Computed values

## Cu3FeGaRh3O9 in P3m1
r²SCAN+U results
bulk modulus K: 193 GPa

## trigonal SnAg2Te3 in P-3m1
r²SCAN+rVV10 results
bulk modulus K: 62 GPa

## orthorhombic Mn3Cs2S4 in Ibam
DFT (r2SCAN) results
bulk modulus K: 29 GPa

## Mn(NH2)2 in P42/nmc
r²SCAN+rVV10 results
bulk modulus K: 28 GPa

## rhombohedral SbAs (antimony arsenide) in R-3m
r²SCAN+D4 results
bulk modulus K: 41 GPa

## V3Si2O7 in C2/m
r²SCAN+U results
bulk modulus K: 81 GPa

## monoclinic TaCuO3 in C2/m
DFT (r2SCAN) results
bulk modulus K: 62 GPa

## rhombohedral LiGeTe2 in R-3m
r²SCAN+rVV10 results
bulk modulus K: 41 GPa

## rhombohedral Bi2InCdBa in R-3m
DFT (r2SCAN) results
bulk modulus K: 34 GPa

## Cu3ZnTe4 in I-42m
r²SCAN+rVV10 results
bulk modulus K: 62 GPa

## NaBaP in P63/mmc
DFT (r2SCAN) results
bulk modulus K: 35 GPa

## rhombohedral ReMgF6 in R-3
DFT (r2SCAN) results
bulk modulus K: 22 GPa

## hexagonal Y3BO3N2 in P-6m2
DFT (r2SCAN) results
bulk modulus K: 138 GPa

## tetragonal AuMoNbHf in P4/nmm
DFT (r2SCAN) results
bulk modulus K: 180 GPa

## monoclinic ZnGe2MoO8 in P2
DFT (r2SCAN) results
bulk modulus K: 190 GPa

## Ti2BS in P63/mmc
DFT (PBEsol) results
bulk modulus K: 168 GPa